Task: estimate the hybrid DFT (HSE06) result for Hf-site Ga near the a-HfO₂/a-In₃GaZn₂O₈ interface (within a-In₃GaZn₂O₈, 0.1 Å beyond interface 1, first shell of 6 O) (remark: one site in one model; a metastable level; the glass itself may hold the carrier; involves a charge at which the stack's own anions bond to each other; this method missed its lab check).
Answer: +1/0 trap level above the valence band edge of amorphous In₃GaZn₂O₈ 1.67 eV, EC − Et (+1/0, a-In₃GaZn₂O₈) 0.60 eV, +1/0 trap level above the valence band edge of amorphous HfO₂ 2.08 eV and EC − Et (+1/0, a-HfO₂) 3.48 eV